{"compound": "Co₃Ni₃Ru(112̄0) slab", "space_group": "R3m", "system": "t_film = 3.8 Å", "method": "DFT-PBEsol", "net magnetization [μ_B/atom]": 1.08}
{"compound": "titanium digermanide", "system": "slab model of the (0001) surface, ~11 Å thick, outermost Ti replaced by Ta", "method": "HSE12s", "calculated E_gap [eV]": 0.00}
{"compound": "C₅Ta₄Zr", "space_group": "I4/mmm", "system": "Va_{Ta}⁰ center (site 1 of 2), 50-atom simulation cell, with respect to the elemental phases", "method": "DFT-PBEsol", "defect formation energy [eV]": 4.97}
{"compound": "Nb2WMo", "space_group": "F-43m", "system": "(110) surface, 9.0 Å film", "method": "DFT (LDA)", "calculated E_gap [eV]": 0.00}
{"compound": "AgRuTi₄", "space_group": "P4/mmm", "method": "DFT-r2SCAN", "calculated E_gap [eV]": 0.00}
{"compound": "pyrochlore O₇V₂Y₂", "system": "Mg_{V} center, substituted fraction x = 1/8", "method": "DFT-PBEsol", "substitution energy E_sub [eV]": -0.30}
{"compound": "HfNbPdTi(110) slab", "space_group": "P4mm", "system": "t_film = 9.2 Å", "method": "MVS", "density of electronic states g(E) within roughly 0.2 eV on either side of the Fermi level [states/eV per atom]": 1.098}
{"compound": "RbCrI3", "space_group": "C2/m", "system": "(100) surface, 6.8 Å film", "method": "r2SCAN+rVV10", "net magnetization [μ_B/atom]": 0.80}
{"compound": "CHfN₃Ti₃", "space_group": "Amm2", "system": "Zr_{Ti} center (next to 1 C and 5 N), 8.33% Zr doping", "method": "DFT (LDA)", "density of electronic states g(E) within roughly 0.4 eV on either side of the Fermi level [states/eV per atom]": 0.360}
{"compound": "Cd4HgS4Se", "space_group": "P1", "system": "Bi substituting for S (site 4 of 4), 1 in 12", "method": "DFT-HSE06", "calculated largest gap near E_F [eV]": 0.495, "calculated energy gap between occupied and unoccupied states [eV]": 0.495, "total magnetic moment per cell [μB]": 1, "largest on-site spin moment [μB]": 0.281}
{"compound": "Mg8Bi", "space_group": "I4/mmm", "system": "(100) surface, 9.7 Å film", "method": "optB86b-vdW", "remark": "doubtful: it includes the strain energy of another functional's geometry", "γ_surf [J/m2]": 0.77}
{"compound": "Cu₂Se₃Si", "space_group": "Imm2", "system": "Sb_{Se} center (next to 3 Cu and 1 Si), substituted fraction x = 1/15", "method": "SOGGA", "density of electronic states g(E) within roughly 0.4 eV on either side of the Fermi level [states/eV per atom]": 0.213}
{"compound": "Ag₂SSrTe", "space_group": "Cmcm", "method": "DFT (LDA)", "calculated E_gap [eV]": 0.49}
{"compound": "GeO₄V(110) slab", "space_group": "I4₁md", "system": "t_film = 6.6 Å", "method": "WC", "largest on-site spin moment [μB]": 1.203}
{"compound": "MgYPd4Sn2", "space_group": "C2/m", "method": "DFT-PBEsol", "density of electronic states g(E) within roughly 0.4 eV on either side of the Fermi level [states/eV per atom]": 0.429}
{"compound": "N₃Sc₂Zr₂", "system": "slab model of the (001) surface, ca. 11 Å thick, in the ordered crystal's own setting, outermost Zr sites occupied by Sn", "method": "DFT-PBEsol", "average nearest-neighbor distance ⟨d_NN⟩ [angstrom]": 2.183, "distance between the outermost atomic planes [angstrom]": 9.598, "nearest-neighbor distance between a substituted site and the rest of the film [angstrom]": 2.228}
{"compound": "InIrRhZr", "space_group": "I4̄m2", "method": "DFT-HSE06", "density of electronic states g(E) within roughly 0.4 eV on either side of the Fermi level [states/eV per atom]": 0.202}
{"compound": "YAu2Al3", "space_group": "P6/mmm", "system": "neutral Au interstitial, 54-atom cell", "method": "r2SCAN+SOC", "remark": "doubtful", "density of electronic states g(E) within roughly 0.4 eV on either side of the Fermi level [states/eV per atom]": 0.257}
{"compound": "HfSi₈Ti₂V", "space_group": "P1", "system": "neutral vanadium antisite on the Si site (next to 2 Hf, 2 Si, 2 Ti and 2 V), 36-atom simulation cell", "method": "r2SCAN+SOC", "density of electronic states g(E) within roughly 0.4 eV on either side of the Fermi level [states/eV per atom]": 0.368}
{"compound": "2H epsilon-gallium selenide", "system": "Bi_{Ga} center (site 1 of 2), 25% Bi doping", "method": "HSE06+D3(BJ)", "calculated energy gap between occupied and unoccupied states [eV]": 0.000}
{"compound": "InMg₃Zn₂(110) slab", "space_group": "P4/mmm", "system": "t_film = 4.6 Å", "method": "DFT-r2SCAN", "γ_surf [J/m2]": 0.72}
{"compound": "Ca₃Ni₇Zn₂", "space_group": "C2/m", "system": "Cu_{Zn} center, substituted fraction x = 1/6", "method": "DFT-r2SCAN", "density of electronic states g(E) within roughly 0.4 eV on either side of the Fermi level [states/eV per atom]": 0.736}
{"compound": "Ni₃Ru₂Si₅", "space_group": "Cmmm", "method": "DFT-r2SCAN", "V/N [Å^3/atom]": 11.6}
{"compound": "Ba₂O₄Ta", "space_group": "I4/mmm", "system": "Va_{O}⁰ center (next to 1 Ta), 35-atom simulation cell, with respect to the elemental phases", "method": "MACE-MPA-0 (machine-learned potential)", "defect formation energy [eV]": 6.34}